Computed values

## O3 adsorption on the bare tetragonal-phase SrTiO3(001) slab, SrO termination, undissociated, 0.83 molecules/nm²
r2SCAN+rVV10 results
remark: the real surface's reconstruction is left out; at best metastable, as a reacted form is lower in r2SCAN+rVV10
surface distortion energy: 1.10 eV
adsorbate deformation energy: 0.36 eV
interaction energy (E_int) of the distorted fragments, adsorbate and surface: -3.03 eV
non-local dispersion part of the adsorption energy: -0.14 eV
ZPE change on adsorption: 0.02 eV
harmonic wavenumber of the highest-frequency adsorbate mode: 1054 cm^-1

## N2H4 on pristine hexagonal wurtzite ZnO(10-10), undissociated, 0.75 molecules/nm²
r2SCAN+rVV10 results
surface distortion energy: 0.57 eV
adsorbate deformation energy: 0.43 eV
interaction energy (E_int) of the distorted fragments, adsorbate and surface: -2.99 eV
non-local dispersion part of the adsorption energy: -0.23 eV
ZPE change on adsorption: 0.10 eV
harmonic wavenumber of the highest-frequency adsorbate mode: 3531 cm^-1

## ClF3 adsorbed on monolayer WS2 (freestanding), undissociated, 0.72 molecules/nm²
r2SCAN+rVV10 results
surface distortion energy: 0.00 eV
adsorbate deformation energy: 0.03 eV
interaction energy (E_int) of the distorted fragments, adsorbate and surface: -0.40 eV
non-local dispersion part of the adsorption energy: -0.20 eV
ZPE change on adsorption: 0.01 eV
harmonic wavenumber of the highest-frequency adsorbate mode: 645 cm^-1

## SiMe3(NHSiMe3) adsorbed on fluorinated bixbyite Y2O3(111), with 3.1 bridging F per nm², undissociated, 0.52 molecules/nm²
r2SCAN+rVV10 results
surface distortion energy: 0.12 eV
adsorbate deformation energy: 0.34 eV
interaction energy (E_int) of the distorted fragments, adsorbate and surface: -1.63 eV
non-local dispersion part of the adsorption energy: -0.63 eV

## PH3 adsorbed on Si(111), with one OH on each top Si atom, coverage 0.87 per nm², intact
r2SCAN+rVV10 results
remark: an idealized termination
surface distortion energy: 0.07 eV
adsorbate deformation energy: 0.01 eV
interaction energy (E_int) of the distorted fragments, adsorbate and surface: -0.38 eV
non-local dispersion part of the adsorption energy: -0.13 eV
ZPE change on adsorption: 0.06 eV
harmonic wavenumber of the highest-frequency adsorbate mode: 2463 cm^-1

## Hf(NMe2)4 adsorbed on fluorinated anatase TiO2(001), with 4.7 terminal F per nm², undissociated, 0.78 molecules/nm²
r2SCAN+rVV10 results
remark: the real surface's reconstruction is left out; at best metastable, as a reacted form is lower in r2SCAN+rVV10
surface distortion energy: 1.77 eV
adsorbate deformation energy: 1.99 eV
interaction energy (E_int) of the distorted fragments, adsorbate and surface: -6.83 eV
non-local dispersion part of the adsorption energy: -1.09 eV

## dicobalt hexacarbonyl tert-butylacetylene adsorbed on hydroxylated hexagonal La2O3(0001), with 10.0 OH per nm², undissociated, 0.83 molecules/nm²
r2SCAN+rVV10 results
remark: one of several forms of this termination; the surface is metastable, as it has a lower form; a bond of the surface opens
surface distortion energy: 2.25 eV
adsorbate deformation energy: 1.95 eV
interaction energy (E_int) of the distorted fragments, adsorbate and surface: -5.97 eV
non-local dispersion part of the adsorption energy: -0.84 eV

## H2 adsorbed on bare Pd(111), coverage 0.95 per nm², intact
r2SCAN+rVV10 results
remark: at best metastable, as a reacted form is lower in r2SCAN+rVV10
surface distortion energy: 0.03 eV
adsorbate deformation energy: 0.20 eV
interaction energy (E_int) of the distorted fragments, adsorbate and surface: -0.61 eV
non-local dispersion part of the adsorption energy: -0.08 eV
ZPE change on adsorption: 0.07 eV
harmonic wavenumber of the highest-frequency adsorbate mode: 2856 cm^-1

## WOCl4 adsorbed on bare Rh(111), coverage 1.01 per nm², intact
r2SCAN+rVV10 results
remark: partly dissociated, with a bond stretched by over 18%; at best metastable, as a reacted form is lower in r2SCAN+rVV10
surface distortion energy: 0.33 eV
adsorbate deformation energy: 3.70 eV
interaction energy (E_int) of the distorted fragments, adsorbate and surface: -7.81 eV
non-local dispersion part of the adsorption energy: -0.90 eV
ZPE change on adsorption: 0.00 eV
harmonic wavenumber of the highest-frequency adsorbate mode: 861 cm^-1

## RuCp2 adsorbed on graphite(0001), undissociated, 0.77 molecules/nm²
r2SCAN+rVV10 results
surface distortion energy: 0.00 eV
adsorbate deformation energy: 0.00 eV
interaction energy (E_int) of the distorted fragments, adsorbate and surface: -0.55 eV
non-local dispersion part of the adsorption energy: -0.44 eV

## ZrCp(NMe2)3 adsorbed on bare Ta(110), coverage 0.81 per nm², intact
r2SCAN+rVV10 results
remark: partly dissociated, with a bond stretched by over 18%; at best metastable, as a reacted form is lower in r2SCAN+rVV10
surface distortion energy: 1.17 eV
adsorbate deformation energy: 7.41 eV
interaction energy (E_int) of the distorted fragments, adsorbate and surface: -13.26 eV
non-local dispersion part of the adsorption energy: -1.36 eV

## CH4 adsorbed on clean tetragonal W2N(001) (β-Mo2N type), undissociated, 0.68 molecules/nm²
r2SCAN+rVV10 results
remark: the surface is metastable, as it has a lower form
surface distortion energy: 0.02 eV
adsorbate deformation energy: 0.02 eV
interaction energy (E_int) of the distorted fragments, adsorbate and surface: -0.32 eV
non-local dispersion part of the adsorption energy: -0.16 eV
ZPE change on adsorption: 0.02 eV
harmonic wavenumber of the highest-frequency adsorbate mode: 3156 cm^-1

## GeH4/Ge(100)-(2×1) with OH and H on opposite ends of each dimer and every OH on the same side of the row, undissociated, 0.78 molecules/nm²
r2SCAN+rVV10 results
surface distortion energy: 0.02 eV
adsorbate deformation energy: 0.00 eV
interaction energy (E_int) of the distorted fragments, adsorbate and surface: -0.31 eV
non-local dispersion part of the adsorption energy: -0.17 eV
ZPE change on adsorption: 0.04 eV
harmonic wavenumber of the highest-frequency adsorbate mode: 2183 cm^-1

## atomic N adsorbed on GaN(0001), with H on three in four of the top Ga atoms, 0.95/nm² coverage
r2SCAN+rVV10 results
remark: the slab has an unscreened polarization field; at best metastable, as a reacted form is lower in r2SCAN+rVV10; a bond of the surface opens
surface distortion energy: 2.27 eV
interaction energy (E_int) of the distorted fragments, adsorbate and surface: -3.70 eV
non-local dispersion part of the adsorption energy: -0.11 eV
ZPE change on adsorption: 0.11 eV
harmonic wavenumber of the highest-frequency adsorbate mode: 1049 cm^-1

## SiMe4 adsorbed on hydroxylated β-Ga2O3(010), with 5.8 terminal OH and 5.8 bridging OH per nm², undissociated, 0.73 molecules/nm²
r2SCAN+rVV10 results
surface distortion energy: 0.01 eV
adsorbate deformation energy: 0.03 eV
interaction energy (E_int) of the distorted fragments, adsorbate and surface: -0.56 eV
non-local dispersion part of the adsorption energy: -0.35 eV

## SiH3(NMe2) adsorbed on α-cristobalite SiO2(101) with 4.9 OCH3 per nm², undissociated, 0.61 molecules/nm²
r2SCAN+rVV10 results
remark: at best metastable, as a reacted form is lower in r2SCAN+rVV10
surface distortion energy: 0.09 eV
adsorbate deformation energy: 0.01 eV
interaction energy (E_int) of the distorted fragments, adsorbate and surface: -0.53 eV
non-local dispersion part of the adsorption energy: -0.31 eV